{"compound": "Pt2Ge", "space_group": "P63/mmc", "method": "DFT (PBEsol)", "volume [Å³ per atom]": 15.3}
{"compound": "YLa3Se4", "space_group": "Pm-3m", "method": "PET-OMAD-S (machine-learned potential)", "bulk elastic modulus [GPa]": 64}
{"compound": "CrVB2", "space_group": "Amm2", "system": "pressure: 10 GPa", "method": "DFT (PBEsol)", "remark": "without LO-TO splitting", "highest phonon wavenumber at q = 0 (without LO–TO splitting) [cm⁻¹]": 852}
{"compound": "ScCaSe2", "space_group": "P4/mmm", "system": "at the lattice parameters of CaYSe2", "method": "DFT (PBEsol)", "N(E) within ~0.2 eV of EF [states/eV per atom]": 0.457, "average electron speed at the Fermi level [10⁵ m/s]": 5.175}
{"compound": "Rh2CuV", "space_group": "Fm-3m", "system": "on the lattice of Rh2CuPb", "method": "DFT (r2SCAN)", "remark": "doubtful: the average over energy may be far from the value at the Fermi level itself, and can even change the other way", "N(E) within ~0.2 eV of EF [states/eV per atom]": 0.495}
{"compound": "SrCaSnO4", "space_group": "Pmc21", "method": "DFT (PBEsol)", "volume [Å³ per atom]": 13.8}
{"compound": "rutile CrO2", "method": "hybrid DFT (HSE06)", "remark": "not the ground state; doubtful", "calculated VBM–CBM gap [eV]": 0.89}
{"compound": "Mo2TeSe3", "space_group": "C2/m", "method": "r2SCAN+rVV10", "direction-averaged hole mass mh (harmonic mean) [m_0]": 1.172}
{"compound": "TlHg2LiSe2S2", "space_group": "C2", "method": "HISS+SOC", "calculated Eg^dir [eV]": 1.268}
{"compound": "Al2GaB2P5", "space_group": "R3m", "method": "DFT (r2SCAN)", "electron effective mass [m_0]": 0.40}
{"compound": "Pd3NiNb4Hf4", "space_group": "I4mm", "method": "SevenNet-0 (machine-learned potential)", "ΔEf [eV per atom]": -0.37}
{"compound": "Pt5Rh", "space_group": "P2/m", "method": "DFT (r2SCAN)", "a [angstrom]": 3.911, "length of lattice vector b [angstrom]": 3.913, "c-axis lattice parameter [angstrom]": 6.209, "density [g/cm3]": 19.85, "mean nearest-neighbour distance [angstrom]": 2.757, "average distance from Rh to its 12 nearest neighbors [angstrom]": 2.761}
{"compound": "GaTa2B", "space_group": "Cm", "method": "WC", "N(E) within ~0.4 eV of EF [states/eV per atom]": 0.324}
{"compound": "Sn2Pb3MgSe6", "space_group": "P3m1", "method": "DFT (r2SCAN)", "remark": "doubtful: the gap is so narrow that the bands may be inverted", "direction-averaged hole mass mh (harmonic mean) [m_0]": 0.132}
{"compound": "Co2NbB2", "space_group": "I4/mmm", "method": "PBEsol+DMFT", "maximum long-time d-shell magnetic moment in the paramagnetic phase [μ_B]": 0.099, "largest unscreened (instantaneous) d-shell local moment [μ_B]": 1.681, "m*/m_band": 1.240}
{"compound": "Zn2CdSe3", "space_group": "Cc", "method": "HSE12", "calculated VBM–CBM gap [eV]": 2.30}